DFT results

At the LAK level, Hf2RuSi2 [P4/mbm] shows a density of states within about 0.4 eV of the Fermi energy of 0.365 states/eV per atom. At the r2SCAN level, neutral molybdenum on the titanium site in TiMoCo6 [Pmm2] (32 atoms per supercell) (remark: doubtful) shows a density of states within about 0.4 eV of the Fermi energy of 0.834 states/eV per atom, a spin polarisation in the vicinity of the Fermi level of -40.47 %, a net μ_spin per cell of 27.26 Bohr magnetons and a maximum spin magnetic moment on a single atom of 1.618 Bohr magnetons. At the MS0 level, Hf5In3 [P6_3/mcm] shows a density of states within about 0.4 eV of the Fermi energy of 0.835 states/eV per atom. According to r2SCAN, a neutral carbon-site vacancy (site 2 of 2) in Si7C3 [I-4m2] (50 atoms per supercell) has a density of states within about 0.4 eV of the Fermi energy of 0.153 states/eV per atom.